Computed values

compound	system	theory	remark	minimum adsorbate–surface F–Si distance [Å]
F adatom on Si-terminated tetragonal WSi2(112) at an F precoverage of 14.5 nm⁻²	in-plane cell area 1.24 nm²	rev-vdW-DF2	the surface itself rearranges; the layer rearranges into a lower form than its reference; may include a further rebuilding of the surface	1.58